Simulation summary

r²SCAN gives Zn1 Zr3 (space group #139) a net moment of 0.00 μB/atom.